Computed values

orthorhombic ordered Sn0.5Ge0.25Si0.25O2 (No. 35), Bi(Sn) center (site 2 of 2), 1 in 4 by PBE (remark: doubtful) → total magnetic moment per cell 0.246 Bohr magnetons, maximum spin magnetic moment on a single atom 0.054 Bohr magnetons
triclinic HfSn3S8 (No. 1), neutral Va(Sn) center (site 2 of 3), 24-atom cell by r2SCAN+rVV10 → total magnetic moment per cell 0.000 Bohr magnetons, maximum spin magnetic moment on a single atom 0.000 Bohr magnetons
GaAlN2 (P3m1), neutral Al vacancy, 36-atom cell by LDA → total magnetic moment per cell 3 Bohr magnetons, maximum spin magnetic moment on a single atom 0.700 Bohr magnetons
MgO, Bi(Mg) center, 12.5% Bi by rSCAN (remark: doubtful) → total magnetic moment per cell 0.376 Bohr magnetons, maximum spin magnetic moment on a single atom 0.131 Bohr magnetons
orthorhombic Li2CdSnS4 (No. 31), Cl(S) center (site 2 of 3), 1 in 16 by PBEsol+D3 → total magnetic moment per cell 1 Bohr magnetons, maximum spin magnetic moment on a single atom 0.323 Bohr magnetons
cubic YRh3C (No. 221), neutral Va(C) center, 40-atom cell by PBE0 (remark: doubtful) → total magnetic moment per cell 0.250 Bohr magnetons, maximum spin magnetic moment on a single atom 0.007 Bohr magnetons
boron subarsenide (B6As), Te(As) center, 1 in 4 by PBE (remark: doubtful) → total magnetic moment per cell 0.257 Bohr magnetons, maximum spin magnetic moment on a single atom 0.061 Bohr magnetons
rhombohedral Li2HfMoO6 (No. 146), neutral F(i) center, 40-atom cell by PBEsol → total magnetic moment per cell 1 Bohr magnetons, maximum spin magnetic moment on a single atom 0.394 Bohr magnetons
rhombohedral ordered AlP0.375As0.625 (No. 160), neutral Va(Al) center (site 3 of 8), 48-atom cell by PBEsol (remark: doubtful: the moment doesn't fit the electron count, so bands are partly filled on this k-mesh) → total magnetic moment per cell 1.667 Bohr magnetons, maximum spin magnetic moment on a single atom 0.176 Bohr magnetons
trigonal Sc2AlN3 (No. 164), neutral Va(Al) center, 24-atom cell by PBEsol (remark: doubtful) → total magnetic moment per cell 0.333 Bohr magnetons, maximum spin magnetic moment on a single atom 0.037 Bohr magnetons
GeSi2N4 (Pm), neutral N vacancy (site 4 of 8), 28-atom cell by PBE+D3(BJ) (remark: doubtful) → total magnetic moment per cell 0.486 Bohr magnetons, maximum spin magnetic moment on a single atom 0.072 Bohr magnetons
orthorhombic Al6PAs3Sb2 (No. 25), neutral Va(As) center (site 2 of 3), 24-atom cell by LDA (remark: doubtful) → total magnetic moment per cell 0.332 Bohr magnetons, maximum spin magnetic moment on a single atom 0.020 Bohr magnetons
orthorhombic PbF2 (No. 71), O(F) center, under +1.6% of biaxial strain in the (110) plane, 6.25% O by PBE → total magnetic moment per cell 1 Bohr magnetons, maximum spin magnetic moment on a single atom 0.511 Bohr magnetons
W3MoO12 (P4), Nb substituting for W (site 1 of 3), 1 in 6 by LDA (remark: doubtful) → total magnetic moment per cell 0.002 Bohr magnetons, maximum spin magnetic moment on a single atom 0.000 Bohr magnetons
Cu6TaNbTe8 (P-42m), neutral Ta-on-Cu antisite (site 2 of 3), 32-atom cell by PBEsol (remark: doubtful: the moment doesn't fit the electron count, so bands are partly filled on this k-mesh) → total magnetic moment per cell 0.887 Bohr magnetons, maximum spin magnetic moment on a single atom 0.281 Bohr magnetons
SrMg2Bi2 (P-3m1), neutral Mg interstitial, 30-atom cell by PBE+D3 (remark: doubtful) → total magnetic moment per cell 0.000 Bohr magnetons